## amorphous InGaZnO_x (In/Ga/Zn molar ratio 3/1/2), Zn atom (bonded to 4 O at 1.91 to 2.21 Å), defect-free, quenched sample 1
HSE06 on r²SCAN geometries results
remark: such values missed their lab check; a learned potential made the glass
quadrupole coupling C_Q of ⁶⁷Zn: -18.2 MHz

## InGaZnO<sub>4</sub> quenched into the amorphous state at 270 K ps⁻¹, Zn atom (bonded to 4 O; 2.78 Å from the defect) at interstitial H (charge +1; as a hydroxyl; nearest metals In at 2.7 Å, Zn at 2.8 Å, In at 2.8 Å, In at 3.1 Å and In at 3.1 Å)
LAK on r²SCAN geometries results
remark: such values missed their lab check; a learned potential made the glass; includes a lasting rearrangement of the glass
quadrupole coupling C_Q of ⁶⁷Zn: 25.3 MHz

## amorphous InGaZnO_x (In/Ga/Zn molar ratio 4/2/3), Zn atom (bonded to 5 O; to 4 O without the defect; 3.79 Å from the defect) at an O vacancy holding one H (charge -1; as H on metal; the missing O was bonded to 1 In, 1 Ga and 1 Zn; nearest metals Zn at 1.8 Å, In at 1.8 Å, In at 2.8 Å, In at 2.9 Å and Ga at 3.1 Å)
LAK on r²SCAN geometries results
remark: such values missed their lab check; a learned potential made the glass; metals trap two of the electrons, and in HSE06 such forms are almost never as stable as charge +1
quadrupole coupling C_Q of ⁶⁷Zn: 14.4 MHz

## amorphous InGaZnO_x (In/Ga/Zn molar ratio 1/3/2), Zn atom (bonded to 5 O; to 4 O without the defect; 2.70 Å from the defect) at interstitial H (charge +1; as a hydroxyl; nearest metals Ga at 2.3 Å, Zn at 2.4 Å, Zn at 2.7 Å, Zn at 2.7 Å and Ga at 3.2 Å)
HSE06 on r²SCAN geometries results
remark: such values missed their lab check; a learned potential made the glass
quadrupole coupling C_Q of ⁶⁷Zn: 15.2 MHz

## In-Zn-O in the amorphous phase (In:Zn at. ratio 1:2), Zn atom (bonded to 4 O; 3.83 Å from the defect) at an O vacancy (charge 0; the missing O was bonded to 1 In and 3 Zn; nearest metals In at 1.3 Å, Zn at 1.7 Å, Zn at 2.4 Å, Zn at 2.6 Å and Zn at 3.5 Å)
HSE06 on r²SCAN geometries results
remark: such values missed their lab check; a learned potential made the glass
quadrupole coupling C_Q of ⁶⁷Zn: -15.8 MHz

## amorphous InGaZnO_x (In/Ga/Zn molar ratio 4/1/1), Zn atom (bonded to 4 O; 2.68 Å from the defect) at interstitial H (charge -1; as a hydroxyl; nearest metals Ga at 2.5 Å, Zn at 2.7 Å, In at 2.7 Å, Zn at 3.1 Å and In at 3.2 Å)
HSE06 on r²SCAN geometries results
remark: such values missed their lab check; a learned potential made the glass; it may ionize in a larger cell; metals trap two of the electrons, and in HSE06 such forms are almost never as stable as charge +1
quadrupole coupling C_Q of ⁶⁷Zn: -30.2 MHz

## amorphous InGaZnO_x (In/Ga/Zn molar ratio 1/1/2), Zn atom (bonded to 4 O; 2.40 Å from the defect) at an O vacancy (charge 0; the missing O was bonded to 2 In and 2 Zn; nearest metals Zn at 1.7 Å, In at 2.0 Å, In at 2.1 Å, Zn at 2.4 Å and In at 3.2 Å)
LAK on r²SCAN geometries results
remark: such values missed their lab check; a learned potential made the glass
quadrupole coupling C_Q of ⁶⁷Zn: 27.1 MHz

## Ga-Zn-O in the amorphous phase (Ga:Zn at. ratio 1:2), Zn atom (bonded to 5 O; to 4 O without the defect; 3.21 Å from the defect) at interstitial H (charge -1; as a hydroxyl; nearest metals Ga at 2.3 Å, Ga at 2.5 Å, Ga at 2.6 Å, Zn at 3.1 Å and Zn at 3.1 Å)
LAK on r²SCAN geometries results
remark: such values missed their lab check; a learned potential made the glass; metals trap two of the electrons, and in HSE06 such forms are almost never as stable as charge +1; the sign means little, as η is near 1
quadrupole coupling C_Q of ⁶⁷Zn: -14.1 MHz

## amorphous In-Zn oxide (In:Zn = 1:5), Zn atom (bonded to 4 O; 3.96 Å from the defect) at an O vacancy holding one H (charge -1; as H on metal; the missing O was bonded to 4 Zn; nearest metals Zn at 1.8 Å, Zn at 1.9 Å, Zn at 2.2 Å, Zn at 2.8 Å and Zn at 3.4 Å)
LAK on r²SCAN geometries results
remark: such values missed their lab check; a learned potential made the glass; it may ionize in a larger cell; metals trap two of the electrons, and in HSE06 such forms are almost never as stable as charge +1
quadrupole coupling C_Q of ⁶⁷Zn: -22.5 MHz

## amorphous InGaZnO_x (In/Ga/Zn molar ratio 3/1/1), Zn atom (bonded to 3 O; to 4 O without the defect; 3.14 Å from the defect) at interstitial H (charge -1; as a hydroxyl; nearest metals In at 2.7 Å, In at 2.8 Å, In at 2.9 Å, In at 3.0 Å and Zn at 3.1 Å)
HSE06 on r²SCAN geometries results
remark: such values missed their lab check; a learned potential made the glass; metals trap two of the electrons, and in HSE06 such forms are almost never as stable as charge +1; includes a lasting rearrangement of the glass
quadrupole coupling C_Q of ⁶⁷Zn: 28.4 MHz

## amorphous Ga-Zn oxide (Ga:Zn = 5:1), Zn atom (bonded to 5 O at 1.90 to 2.29 Å), defect-free, quenched sample 2
LAK on r²SCAN geometries results
remark: such values missed their lab check; a learned potential made the glass
quadrupole coupling C_Q of ⁶⁷Zn: -24.2 MHz

## amorphous Ga-Zn oxide (Ga:Zn = 1:1), Zn atom (bonded to 4 O; 2.78 Å from the defect) at an O vacancy (charge +2; the missing O was bonded to 1 Ga and 3 Zn; nearest metals Ga at 2.5 Å, Zn at 2.6 Å, Zn at 2.7 Å, Zn at 2.8 Å and Ga at 3.6 Å)
HSE06 on r²SCAN geometries results
remark: such values missed their lab check; a learned potential made the glass; includes a lasting rearrangement of the glass
quadrupole coupling C_Q of ⁶⁷Zn: 22.6 MHz

## In-Zn-O in the amorphous phase (In:Zn at. ratio 1:1), Zn atom (bonded to 4 O; 3.02 Å from the defect) at interstitial H (charge -1; as a hydroxyl; nearest metals Zn at 2.5 Å, Zn at 2.6 Å, Zn at 2.7 Å, In at 2.8 Å and Zn at 3.0 Å)
HSE06 on r²SCAN geometries results
remark: such values missed their lab check; a learned potential made the glass; it may ionize in a larger cell; metals trap two of the electrons, and in HSE06 such forms are almost never as stable as charge +1; includes a lasting rearrangement of the glass
quadrupole coupling C_Q of ⁶⁷Zn: 33.9 MHz

## Ga-Zn-O in the amorphous phase (Ga:Zn at. ratio 1:5), Zn atom (bonded to 4 O; 3.98 Å from the defect) at an O vacancy holding one H (charge +1; as H on metal; the missing O was bonded to 4 Zn; nearest metals Zn at 1.7 Å, Zn at 2.1 Å, Zn at 2.7 Å, Zn at 2.7 Å and Ga at 3.2 Å)
LAK on r²SCAN geometries results
remark: such values missed their lab check; a learned potential made the glass
quadrupole coupling C_Q of ⁶⁷Zn: 31.8 MHz

## amorphous In-Zn oxide (In:Zn = 1:3), Zn atom (bonded to 4 O; 2.53 Å from the defect) at interstitial H (charge -1; as a hydroxyl; nearest metals Zn at 2.4 Å, Zn at 2.5 Å, Zn at 2.6 Å, Zn at 2.6 Å and Zn at 2.7 Å)
LAK on r²SCAN geometries results
remark: such values missed their lab check; a learned potential made the glass; it may ionize in a larger cell; metals trap two of the electrons, and in HSE06 such forms are almost never as stable as charge +1
quadrupole coupling C_Q of ⁶⁷Zn: -16.6 MHz

## amorphous In-Ga-Zn oxide (In:Ga:Zn = 2:1:1), Zn atom (bonded to 4 O at 1.93 to 2.16 Å), defect-free, quenched sample 7
r²SCAN results
remark: such values missed their lab check; a learned potential made the glass
quadrupole coupling C_Q of ⁶⁷Zn: 24.4 MHz
field-gradient asymmetry η: 0.30